Calculated properties

When Ta_Zr (site 2 of 4) in Zr4S7Se (P3m1, trigonal) (1 in 12) is calculated with PBEsol0, the calculated HOMO-LUMO energy gap ΔE_HL is 0.000 eV.
When Zr6InC (R-3) is calculated with r²SCAN+SOC, the density of states within about 0.2 eV of the Fermi energy is 0.903 states/eV per atom.